When the reaction B2* → 2 B* on Si-terminated C54-TiSi2(111) is calculated with harmonic transition-state theory on RPBE//rev-vdW-DF2 (remark: the saddle has no imaginary mode on a rigid slab; the surface itself rearranges; the barrier may be too low, as DFT didn't follow the whole path), the log10 k_fwd (s⁻¹) at 200 °C is -4.2, the log10 k_fwd (s⁻¹) at 300 °C is -1.2 and the log10 k_fwd (s⁻¹) at 400 °C is 0.9.

When the reaction cyclo[C(CH)CHCHCHCH]* → cyclo[C(C)CHCHCHCH]* + H* on Rh(211) is calculated with harmonic transition-state theory on optB88-vdW//rev-vdW-DF2 (remark: the same calculation in rev-vdW-DF2 missed its lab check on barriers), the log10 k_fwd (s⁻¹) at 200 °C is 11.3, the log10 k_fwd (s⁻¹) at 300 °C is 11.6, the log10 k_fwd (s⁻¹) at 400 °C is 11.8 and the log10 k_b (s⁻¹ per site, unit coverages) at 300 °C is 7.4.

We ran harmonic transition-state theory on rev-vdW-DF2 on Ti(NH3)I4(ads) → TiI4(ads) + NH3(ads) on mixed-terminated (N/Ti) TiN(100) (remark: this method missed its lab check on barriers; no saddle, and the path may rise further) and found that its log10 k_fwd (s⁻¹) at 200 °C is -5.2, its log10 k_fwd (s⁻¹) at 300 °C is -1.7 and its log10 k_fwd (s⁻¹) at 400 °C is 0.8.

When CCHCHCC* dissociation into CCHCHC* and C* on Ru(0001) is calculated with harmonic transition-state theory on r2SCAN+rVV10//rev-vdW-DF2 (remark: the same calculation in rev-vdW-DF2 missed its lab check on barriers), the log10 k_fwd (s⁻¹) at 200 °C is 1.3, the log10 k_fwd (s⁻¹) at 300 °C is 3.3, the log10 k_fwd (s⁻¹) at 400 °C is 4.7 and the log10 k_b (s⁻¹ per site, unit coverages) at 300 °C is -2.8.

We ran harmonic transition-state theory on r2SCAN+rVV10//rev-vdW-DF2 on the elementary step MoO2Br2* → MoO2Br* + Br* on Br-covered Mo(110) with 5.3 preadsorbed Br atoms per nm² (1.12 nm² cell) (remark: the same calculation in rev-vdW-DF2 missed its lab check on clean surfaces' barriers; the layer rearranges into a higher form than its reference, and a lower one may exist; the barrier may be too high, as the path starts above the reactants' lowest state; may be too fast, as any rise to the separated fragments isn't counted) and found that its log10 k_fwd (s⁻¹) at 200 °C is 7.3, its log10 k_fwd (s⁻¹) at 300 °C is 8.3 and its log10 k_fwd (s⁻¹) at 400 °C is 8.9.

When the reaction SiHF3* → SiF3* + H* on Si-terminated PtSi(011) (axes b < a < c) is calculated with harmonic transition-state theory on rev-vdW-DF2 (remark: this method missed its lab check on barriers), the log10 k_fwd (s⁻¹) at 200 °C is 8.2, the log10 k_fwd (s⁻¹) at 300 °C is 8.8, the log10 k_fwd (s⁻¹) at 400 °C is 9.2, the log10 k_b (s⁻¹ per site, unit coverages) at 300 °C is -0.6 and the log10 of the reactive sticking coefficient at 300 °C is -4.7.

We ran harmonic transition-state theory on r2SCAN+rVV10//rev-vdW-DF2 on CHCHCC* dissociation into CHCHC* and C* on the Al-terminated Al3Ti(110) surface (remark: the same calculation in rev-vdW-DF2 missed its lab check on barriers) and found that its log10 k_fwd (s⁻¹) at 200 °C is -1.9, its log10 k_fwd (s⁻¹) at 300 °C is 0.7, its log10 k_fwd (s⁻¹) at 400 °C is 2.5 and its log10 k_b (s⁻¹ per site, unit coverages) at 300 °C is 4.7.

When the decomposition of surface-bound WOI2 to surface-bound WI2 and oxygen adatom on W(110) is calculated with harmonic transition-state theory on rev-vdW-DF2 (remark: this method missed its lab check on barriers; further bonds break past the saddle), the log10 k_fwd (s⁻¹) at 200 °C is 3.9, the log10 k_fwd (s⁻¹) at 300 °C is 5.3 and the log10 k_fwd (s⁻¹) at 400 °C is 6.3.